Q: What does DFT (PBEsol) give for a N atom occupying an O lattice site (site 3 of 3) in Sr₂Ir₃O₈ (space group C2/m) (sublattice concentration 1/16)?
A: The substitution energy is 2.55 eV.

Q: What does DFT (PBEsol) give for a Pb atom occupying an Ir lattice site in Sr₄IrO₆ (space group R3̄c) (sublattice concentration 1/4)?
A: The substitution energy is 0.26 eV.

Task: estimate the hybrid DFT (HSE06) result for Ta substituting for Ti (12-fold site) in Ti5Co2 (space group P-1) (1 in 20).
Answer: substitution energy 0.50 eV

Q: What does PET-OMat-S (machine-learned potential) give for an Au atom occupying a Mg lattice site (13-fold site) in Mg₆CoSn₂ (space group P6̄2m) (sublattice concentration 1/18)?
A: The substitution energy is -0.38 eV.